First-principles data

* La$_{2}$Au$_{3}$Zn$_{4}$In (No. 115): r2SCAN hyperbolic bandwidth 0.00 eV, average interband dielectric loss factor ε″ over the 800–2500 nm band 37
* half-Heusler TiNiGe (F-43m): r2SCAN bulk modulus B$_{0}$ 160 GPa
* Sr$_{2}$NiSbO$_{6}$ (No. 87): r2SCAN+U O 2p orbital occupancy per atom 5.2, centroid of the occupied O 2p PDOS (E$_{VBM}$ = 0) -2.19 eV
* RbSb(SO$_{4}$)$_{2}$ (No. 155): r2SCAN shifted to the HSE06 gap + SOC energy at which direct absorption first reaches 1 per micrometre 4.96 eV, theoretical absorption edge offset above E$_{g}$ 0.05 eV, energy at which direct absorption first reaches 10 per micrometre 4.96 eV, linear absorption coefficient (direct transitions, 589 nm) 0.00 per μm, theoretical maximum power conversion efficiency of a 0.5 μm thick solar cell from direct absorption 0.0 %
* Pd$_{2}$NbIn (No. 123): r2SCAN In 5p orbital occupancy per atom 2.2, band center ε_5p − E$_{F}$ of occupied In states -4.14 eV
* Pb$_{2}$CdNpO$_{6}$ (No. 14): HSE06 theoretical E$_{g}$ 3.31 eV
* RbLiTiS3 (C2/c): r2SCAN shifted to the HSE06 gap refractive index extrapolated to infinite wavelength 2.36, optical dielectric constant 5.59, index of refraction at 589 nm 2.80, optical anisotropy Δn in the long-wavelength limit 0.233, birefringence at a wavelength of 589 nm 0.689, energy at which direct absorption first reaches 1 per micrometre 2.14 eV
* TaNb$_{6}$Au (No. 38): r2SCAN stiffness coefficient c$_{11}$ 282 GPa, stiffness coefficient c$_{12}$ 145 GPa, stiffness coefficient c$_{13}$ 146 GPa, stiffness coefficient c$_{22}$ 243 GPa, stiffness coefficient c$_{23}$ 161 GPa, stiffness coefficient c$_{33}$ 245 GPa
* TaV4B6 (Cmmm): r2SCAN bare conduction-electron plasma energy E$_{p}$ 4.24 eV, lowest principal unscreened plasma frequency 3.87 eV, solar energy absorption of an opaque layer 42 %, luminous transmittance T$_{lum}$ for a 10 nm thin film 24 %, hyperbolic bandwidth 0.00 eV, average interband dielectric loss factor ε″ over the 800–2500 nm band 39
* Co$_{2}$Pd$_{6}$Cu (No. 187): r2SCAN DOS at E$_{F}$ 0.84 per eV per atom
* Mn2FePd8 (C2/m): r2SCAN ⟨V$_{Bader}$⟩(Mn) 11.0 Å3, ⟨V$_{Bader}$⟩(Fe) 11.0 Å3, ⟨V$_{Bader}$⟩(Pd) 16.1 Å3
* LiBaP (P-6m2): HSE06 theoretical E$_{g}$ (direct) 1.36 eV, theoretical band gap with SOC 1.36 eV